Computed values

Formula; Space group; System; Theory; Result
Sn2CGe; P-4m2; neutral Sn interstitial, 32-atom cell; DFT-r2SCAN; DOS within ~0.4 eV of EF 0.168 states/eV per atom
Co2Fe2Mn; Imm2; -; DFT-r2SCAN; "DOS within ~0.4 eV of EF 0.983 states/eV per atom; spin polarization near EF -39.32 %; max. atomic spin moment ms 2.961 μB"
Ti4Cu2O; F-43m; -; PW91; DOS within ~0.4 eV of EF 1.028 states/eV per atom
TiMoS2Se2; P3m1; Bi substituting for Ti, 1 in 4; DFT-r2SCAN; DOS within ~0.4 eV of EF 0.272 states/eV per atom
CuO4Sn3; P4mm; neutral Cu vacancy (V(Cu)), calculated in a cell of 32 atoms; PBE+D3(BJ)+U; DOS within ~0.4 eV of EF 0.225 states/eV per atom
Zr3NbN4; I4/mmm; O substituting for N (site 3 of 4), 12.5% O; DFT-PBE; DOS within ~0.4 eV of EF 0.405 states/eV per atom
HfN2Zr; P-6m2; O incorporated on the N sublattice (O(N)), 25% O doping, -1.2% biaxial strain in the (0001) plane; DFT-r2SCAN; DOS within ~0.4 eV of EF 0.298 states/eV per atom
MoS3SeTa; P3m1; I incorporated on the S sublattice (I(S)) (site 1 of 3), 1 out of 12; DFT-r2SCAN; DOS within ~0.4 eV of EF 0.224 states/eV per atom
C2TaZr; R-3m; neutral Ta on the Zr site (Ta(Zr)), calculated in a cell of 28 atoms; DFT-r2SCAN; DOS within ~0.4 eV of EF 0.270 states/eV per atom
rock-salt NZr; Fm-3m; -; DFT-PBE; DOS within ~0.4 eV of EF 0.334 states/eV per atom
S4SeTe3Ti4; -; two-dimensional crystal; DFT-PBE; DOS within ~0.4 eV of EF 0.621 states/eV per atom
N2TiZr; P4/mmm; neutral N vacancy (V(N)) (next to 4 Ti and 2 Zr), (001)-oriented, in-plane biaxial strain of +1.5%, supercell size 32 atoms; DFT-r2SCAN; DOS within ~0.4 eV of EF 0.405 states/eV per atom
TaNbC2; C2/m; -; RPBE; DOS within ~0.4 eV of EF 0.325 states/eV per atom
Sn4GeSi3; Pm; -; DFT (LDA); DOS within ~0.4 eV of EF 0.114 states/eV per atom
Hf3N8Nb4Zr; P-6m2; neutral Hf on the Nb site (Hf(Nb)) (site 2 of 2), calculated in a cell of 32 atoms; r²SCAN+SOC; DOS within ~0.4 eV of EF 0.350 states/eV per atom
Al2C2Mo3Ti; P3m1; -; DFT-PBEsol; DOS within ~0.4 eV of EF 0.448 states/eV per atom